At the RPBE level, the (111) surface of LuNi4Ag (F-43m) (remark: on the Ni side of (111), next to Ni) shows a RPBE activation energy for NH3 dissociation from the gas phase of 0.58 eV, a DFT-RPBE NH3 dissociation barrier relative to the adsorbed molecule of 0.81 eV, an ETS for NH3 dissociation in RPBE of 0.58 eV and a RPBE energy of NH3 fragments coadsorbed on neighboring sites of -0.64 eV.
At the RPBE level, the rhombohedral HfTi3C3N (01-18) surface (R3m, rhombohedral) (remark: on the second side of (01−18), N next to Hf, H to C and Hf) shows a RPBE activation energy for NH3 dissociation from the gas phase of 0.17 eV, a DFT-RPBE NH3 dissociation barrier relative to the adsorbed molecule of 0.83 eV and an ETS for NH3 dissociation in RPBE of 0.17 eV.
According to RPBE, the monoclinic Ti6CN5 (131) surface (C2/m, monoclinic) (remark: on (131), N next to Ti, H to N and Ti) has a RPBE activation energy for NH3 dissociation from the gas phase of 0.61 eV, a DFT-RPBE NH3 dissociation barrier relative to the adsorbed molecule of 0.96 eV and an ETS for NH3 dissociation in RPBE of 0.61 eV.
According to RPBE, the tetragonal UZr3C4 (100) surface (I4/mmm, tetragonal) (remark: on (100), N next to Zr, H to C and Zr) has a RPBE activation energy for NH3 dissociation from the gas phase of 0.28 eV, a DFT-RPBE NH3 dissociation barrier relative to the adsorbed molecule of 0.82 eV and an ETS for NH3 dissociation in RPBE of 0.28 eV.
At the RPBE level, the (210) surface of orthorhombic thorium diarsenide (ThAs2) (Pnma, orthorhombic) (remark: on (210), N next to Th, H to As and Th) shows a RPBE activation energy for NH3 dissociation from the gas phase of 0.12 eV, a DFT-RPBE NH3 dissociation barrier relative to the adsorbed molecule of 0.88 eV and an ETS for NH3 dissociation in RPBE of 0.12 eV.